an N vacancy close to the interface between SiO2 and the underlying Si3N4 (1.8 Å into the amorphous Si3N4 from interface 1, at a site bonded to 3 Si) was studied in r2SCAN (remark: one site in one model; the defect moves or rebonds away from this site; the same calculation in HSE06 missed its lab check), where its (+1/-1) charge transition level above the VBM of amorphous Si3N4 equals 1.75 eV.